In3GaAs2Sb2 (space group Fmm2) by PBEsol (remark: doubtful) -> density 5.622 g/cm³
Zr3TeSe2 (space group R32) by r2SCAN -> density 7.174 g/cm³, mean distance to the nearest neighbour 2.789 Å, lattice constant a 6.346 Å, lattice constant c 11.13 Å, mean distance from Te to its 6 nearest neighbours 2.845 Å, mean distance from Se to its 6 nearest neighbours 2.800 Å
Mn10FeCoNi8 (space group I4/m) by r2SCAN -> density 7.655 g/cm³, mean distance to the nearest neighbour 2.503 Å, lattice constant a 9.196 Å, lattice constant c 5.816 Å, mean distance from Fe to its 8 nearest neighbours 2.490 Å, mean distance from Co to its 8 nearest neighbours 2.492 Å
Mo4Al3SiGe4 (space group Imm2) by r2SCAN -> density 7.331 g/cm³, mean distance to the nearest neighbour 2.648 Å, lattice constant a 4.619 Å, lattice constant b 9.238 Å, lattice constant c 8.317 Å, mean distance from Al to its 10 nearest neighbours 2.721 Å
Hf2ZrSnS8 (space group C2/m) by r2SCAN+rVV10 -> density 4.935 g/cm³, mean distance to the nearest neighbour 2.549 Å, lattice constant a 12.67 Å, lattice constant b 7.308 Å, lattice constant c 7.324 Å, β of the conventional cell 125.2 °
MgPbTeSe (space group P-1) by HSE06 -> density 6.629 g/cm³, mean distance to the nearest neighbour 2.923 Å, mean distance from Te to its 6 nearest neighbours 3.069 Å
Ir3Rh3Co10 (space group C2) by r2SCAN -> density 12.32 g/cm³, mean distance to the nearest neighbour 2.557 Å, lattice constant a 5.171 Å, lattice constant b 14.86 Å, lattice constant c 5.172 Å, β of the conventional cell 90.22 °
La4Co2Sn5 (space group C2/m) by r2SCAN -> density 7.347 g/cm³, mean distance to the nearest neighbour 2.835 Å, lattice constant a 14.22 Å, lattice constant b 4.632 Å, lattice constant c 11.06 Å, β of the conventional cell 128.1 °
CrW5B8 (space group C2) by PBEsol -> density 13.47 g/cm³, mean distance to the nearest neighbour 2.010 Å, lattice constant a 4.366 Å, lattice constant b 13.69 Å, lattice constant c 4.365 Å, β of the conventional cell 91.67 °
Rb2BaCd2SeS3 (space group Cm) by HSE06 -> density 4.001 g/cm³, mean distance to the nearest neighbour 2.836 Å, lattice constant a 17.06 Å, lattice constant b 4.383 Å, lattice constant c 8.691 Å, β of the conventional cell 115.2 °
InAl4AsSbP3 (space group Cm) by HSE06 -> density 3.623 g/cm³, mean distance to the nearest neighbour 2.427 Å, lattice constant a 21.05 Å, lattice constant b 4.042 Å, lattice constant c 5.732 Å, β of the conventional cell 105.6 °
Ti5CrSi2 (space group P-4m2) by r2SCAN -> density 4.914 g/cm³, mean distance to the nearest neighbour 2.493 Å, lattice constant a 4.893 Å, lattice constant c 4.905 Å, mean distance from Ti to its 14 nearest neighbours 2.848 Å, mean distance from Cr to its 14 nearest neighbours 2.832 Å
W4Sn2Te7SSe4 (space group P1) by rev-vdW-DF2 -> density 7.930 g/cm³, mean distance to the nearest neighbour 2.631 Å, lattice constant a 6.940 Å, lattice constant b 7.847 Å, lattice constant c 10.08 Å, mean distance from S to its 3 nearest neighbours 2.606 Å
Li2Ga2Se3S (space group C2) by HSE06 -> density 3.895 g/cm³, mean distance to the nearest neighbour 2.376 Å, lattice constant a 12.12 Å, lattice constant b 5.824 Å, lattice constant c 5.760 Å, β of the conventional cell 117.7 °
Ca4Ir4Ru3Au (space group P2/m) by r2SCAN -> density 10.97 g/cm³, mean distance to the nearest neighbour 2.764 Å, lattice constant a 5.337 Å, lattice constant b 5.419 Å, lattice constant c 7.490 Å, β of the conventional cell 92.93 °
FeCu4Se4 (space group I-42m) by r2SCAN -> density 6.020 g/cm³, mean distance to the nearest neighbour 2.398 Å, lattice constant a 5.563 Å, lattice constant c 11.16 Å, mean distance from Se to its 5 nearest neighbours 2.415 Å